Relaxed structures from a DFT study of Mg on Al's site next to Zn on Al's site in AlN (P63mc)

They can include metastable forms, forms that only their symmetry keeps from distorting, and reference structures, such as a clean host or a free molecule. Many lattices were held, and may come from another functional. Learned potentials proposed many of the starting structures, and made any amorphous part.

A supercell with the defect (78 Al, 1 Mg, 80 N and 1 Zn atoms, charge +1, net moment 3 μB), relaxed in HSE06:
160
Lattice="-12.4285 0 0 6.2142 -5.3817 9.9579 -1.5536 13.4542 0" pbc="T T T"
Al -12.434 1.829 0
Al -6.216 1.794 -0.001
Al -3.116 1.803 0.005
Al -7.757 4.492 0.004
Al -4.665 4.478 0.002
Al -1.563 4.493 0.001
Al -3.124 7.148 0.006
Al -12.429 7.162 0.002
Al -9.314 7.161 0.002
Al -6.214 7.173 0.002
Al -10.853 9.844 0
Al -1.587 9.779 0.013
Al -4.675 9.857 0.009
Al -6.231 12.563 0.008
Al -3.19 12.572 0.012
N -7.757 -0.895 1.901
N -4.661 -0.892 1.904
N -1.564 -0.893 1.901
N -9.313 1.802 1.898
N -6.213 1.793 1.9
N -3.109 1.795 1.901
N -0.01 1.805 1.901
N -10.879 4.481 1.896
N -7.761 4.488 1.909
N -4.661 4.481 1.902
N -1.56 4.487 1.899
N -9.316 7.165 1.909
N -6.209 7.177 1.903
N -3.109 7.168 1.902
N -0.002 7.171 1.9
N -1.558 9.849 1.902
N -10.87 9.852 1.903
N -7.766 9.867 1.9
N -4.66 9.868 1.904
N -10.876 -0.899 2.089
Al -7.764 0.9 2.488
Al -4.661 0.901 2.494
Al -1.558 0.908 2.494
Al -10.876 0.969 2.493
Al -9.32 3.598 2.479
Al -6.21 3.585 2.485
Al -3.108 3.589 2.492
Al -0.009 3.6 2.489
Al -10.877 6.272 2.479
Al -7.755 6.281 2.488
Al -4.66 6.273 2.492
Al -1.555 6.276 2.49
Al -9.311 8.961 2.482
Al -6.214 8.971 2.49
Al -3.12 8.954 2.495
Al 0.006 8.959 2.493
Al -10.813 11.624 2.498
Al -1.618 11.62 2.504
Al -7.759 11.661 2.491
Al -4.676 11.659 2.496
N -9.318 -1.796 4.392
N -6.212 -1.79 4.389
N -3.104 -1.785 4.388
N 0 -1.795 4.39
N -7.767 0.9 4.388
N -4.662 0.901 4.393
N -1.555 0.899 4.388
N 1.551 0.898 4.388
N -9.328 3.589 4.382
N -6.215 3.589 4.391
N -3.107 3.587 4.39
N -0.003 3.588 4.389
N -7.75 6.287 4.404
N -4.651 6.277 4.389
N -1.548 6.277 4.387
N 1.553 6.273 4.381
N -9.316 8.97 4.385
N -6.208 8.982 4.386
N -3.103 8.972 4.388
N 0.004 8.968 4.39
Al -7.774 4.485 4.934
Al -9.321 7.171 4.923
Al -7.759 -0.891 4.979
Al -4.659 -0.893 4.981
Al -1.559 -0.888 4.985
Al 1.556 -0.898 4.976
Al -9.316 1.795 4.975
Al -6.214 1.795 4.978
Al -3.109 1.796 4.981
Al -0.009 1.798 4.98
Al -4.657 4.484 4.976
Al -1.556 4.485 4.979
Al 1.547 4.481 4.974
Al -6.185 7.196 4.983
Al -3.097 7.176 4.975
Al 0.001 7.172 4.972
Al -7.762 9.872 4.973
Al -4.652 9.876 4.978
Al -1.549 9.855 4.985
Al 1.557 9.857 4.978
N 2.991 7.223 6.84
N -6.213 -3.577 6.87
N -3.079 -3.556 6.871
N 0.01 -3.585 6.878
N 3.112 -3.591 6.877
N -7.77 -0.895 6.876
N -4.658 -0.893 6.88
N -1.543 -0.89 6.877
N 1.555 -0.905 6.871
N -6.218 1.794 6.88
N -3.106 1.791 6.879
N 0 1.79 6.877
N 3.095 1.777 6.872
N -7.795 4.368 6.854
N -4.658 4.479 6.874
N -1.555 4.483 6.88
N 1.541 4.474 6.877
N -3.074 7.186 6.869
N 0.001 7.177 6.872
N -6.102 7.251 6.873
Zn -7.674 6.303 7.431
Al -6.213 -1.781 7.469
Al -3.096 -1.776 7.473
Al 0.001 -1.795 7.471
Al 3.108 -1.787 7.469
Al -7.773 0.897 7.47
Al -4.655 0.897 7.471
Al -1.552 0.898 7.472
Al 1.543 0.884 7.469
Al -6.179 3.574 7.492
Al -3.102 3.581 7.473
Al -0.013 3.577 7.471
Al 3.057 3.552 7.486
Al 1.508 6.244 7.489
Al -4.604 6.272 7.469
Al -1.548 6.274 7.473
Al -6.187 9.032 7.468
Al -3.1 8.976 7.468
Al 0.002 8.969 7.472
Al 3.122 9.016 7.491
N -4.666 -4.338 9.345
N -4.546 6.203 9.347
N -1.553 -4.484 9.37
N 1.554 -4.484 9.369
N 4.657 -4.48 9.377
N -6.231 -1.766 9.365
N -3.093 -1.765 9.371
N 0.001 -1.797 9.37
N 3.104 -1.792 9.366
N -4.66 0.899 9.37
N -1.546 0.896 9.371
N 1.544 0.883 9.367
N 4.653 0.902 9.368
N 3.074 3.549 9.372
N -6.216 3.581 9.378
N -3.095 3.561 9.372
N -0.004 3.581 9.369
N 4.49 6.173 9.409
N -1.538 6.274 9.368
N 1.515 6.269 9.372
Mg -6.208 7.186 9.794
Al -3.098 -3.559 9.951
Al -4.662 -0.896 9.952
Al -1.555 4.48 9.955
Al -3.088 7.17 9.954

A supercell with the defect (78 Al, 1 Mg, 80 N and 1 Zn atoms, charge +1, net moment 1 μB), relaxed in HSE06:
160
Lattice="-12.4285 0 0 6.2142 -5.3817 9.9579 -1.5536 13.4542 0" pbc="T T T"
Al -12.432 1.83 -0.001
Al -6.216 1.794 0
Al -3.117 1.804 0.005
Al -7.757 4.493 0.004
Al -4.666 4.477 0.003
Al -1.563 4.494 0.001
Al -3.124 7.146 0.006
Al -12.428 7.161 0.001
Al -9.314 7.161 0.003
Al -6.214 7.172 0.002
Al -1.587 9.772 0.013
Al -4.674 9.855 0.009
Al -6.231 12.563 0.007
Al -3.193 12.573 0.009
N -7.758 -0.896 1.9
N -4.662 -0.892 1.903
N -1.564 -0.895 1.899
N -9.314 1.803 1.899
N -6.214 1.793 1.901
N -3.11 1.794 1.901
N -0.01 1.805 1.901
N -10.879 4.48 1.897
N -7.762 4.488 1.909
N -4.662 4.481 1.904
N -1.561 4.486 1.9
N -9.316 7.165 1.91
N -6.21 7.177 1.905
N -3.111 7.166 1.903
N -0.002 7.17 1.9
N -1.559 9.847 1.903
N -10.871 9.851 1.903
N -7.766 9.867 1.9
N -4.66 9.867 1.904
N -10.88 -0.901 2.094
Al -7.764 0.899 2.488
Al -4.662 0.901 2.494
Al -1.558 0.908 2.493
Al -10.876 0.971 2.493
Al -9.32 3.598 2.481
Al -6.212 3.584 2.488
Al -3.109 3.588 2.492
Al -0.009 3.6 2.489
Al -10.878 6.271 2.479
Al -7.755 6.279 2.489
Al -4.662 6.272 2.493
Al -1.556 6.275 2.49
Al -9.311 8.961 2.48
Al -6.215 8.971 2.489
Al -3.122 8.952 2.495
Al 0.006 8.958 2.492
Al -10.812 11.623 2.497
Al -1.62 11.618 2.505
Al -7.76 11.661 2.491
Al -4.677 11.658 2.495
N -9.318 -1.796 4.391
N -6.213 -1.788 4.388
N -3.104 -1.784 4.386
N -0.001 -1.796 4.39
N -7.767 0.9 4.388
N -4.662 0.901 4.393
N -1.555 0.899 4.387
N 1.551 0.897 4.387
N -9.327 3.588 4.384
N -6.216 3.59 4.394
N -3.107 3.588 4.391
N -0.003 3.588 4.389
N -7.751 6.287 4.408
N -4.653 6.279 4.392
N -1.548 6.277 4.387
N 1.553 6.273 4.381
N -9.316 8.973 4.383
N -6.208 8.984 4.386
N -3.103 8.972 4.388
N 0.004 8.968 4.389
Al -7.775 4.484 4.947
Al -9.322 7.174 4.917
Al -7.759 -0.89 4.979
Al -4.66 -0.892 4.98
Al -1.559 -0.887 4.985
Al 1.555 -0.899 4.977
Al -9.316 1.794 4.976
Al -6.214 1.794 4.98
Al -3.11 1.796 4.981
Al -0.01 1.797 4.98
Al -4.658 4.484 4.978
Al -1.557 4.485 4.979
Al 1.547 4.48 4.974
Al -6.187 7.199 4.984
Al -3.097 7.176 4.975
Al 0.001 7.172 4.971
Al -7.762 9.874 4.973
Al -4.652 9.878 4.978
Al -1.55 9.856 4.985
Al 1.557 9.857 4.977
N 2.985 7.232 6.837
N -6.212 -3.573 6.869
N -3.077 -3.554 6.87
N 0.011 -3.586 6.878
N 3.112 -3.59 6.876
N -7.771 -0.896 6.875
N -4.657 -0.893 6.879
N -1.543 -0.889 6.877
N 1.554 -0.906 6.871
N -6.218 1.79 6.881
N -3.106 1.79 6.879
N -0.001 1.789 6.876
N 3.093 1.772 6.872
N -7.798 4.376 6.868
N -4.661 4.478 6.876
N -1.556 4.482 6.881
N 1.542 4.472 6.878
N -3.075 7.186 6.868
N 0.003 7.177 6.871
N -6.107 7.258 6.879
Zn -7.663 6.273 7.416
Al -6.212 -1.778 7.469
Al -3.095 -1.775 7.473
Al 0.001 -1.795 7.471
Al 3.107 -1.787 7.469
Al -7.774 0.895 7.47
Al -4.656 0.896 7.471
Al -1.553 0.898 7.473
Al 1.543 0.883 7.469
Al 3.062 3.548 7.484
Al -6.187 3.57 7.49
Al -3.104 3.58 7.474
Al -0.013 3.576 7.471
Al 1.507 6.239 7.49
Al -4.604 6.27 7.474
Al -1.548 6.273 7.474
Al -6.186 9.038 7.471
Al -3.1 8.977 7.468
Al 0.003 8.969 7.472
Al 3.125 9.022 7.492
N -4.664 -4.336 9.347
N -4.546 6.204 9.347
N -1.553 -4.484 9.37
N 1.555 -4.484 9.369
N 4.657 -4.48 9.376
N -6.231 -1.765 9.365
N -3.092 -1.763 9.371
N 0.001 -1.797 9.37
N 3.103 -1.792 9.367
N -4.659 0.898 9.371
N -1.546 0.896 9.372
N 1.543 0.882 9.367
N 4.653 0.901 9.368
N 3.073 3.546 9.372
N -6.215 3.578 9.379
N -3.094 3.56 9.372
N -0.003 3.581 9.369
N 4.499 6.174 9.433
N -1.536 6.274 9.368
N 1.515 6.268 9.371
Mg -6.202 7.189 9.79
Al -3.098 -3.558 9.95
Al -4.661 -0.896 9.952
Al -4.639 4.464 9.956
Al -1.555 4.48 9.955
Al -3.088 7.169 9.952
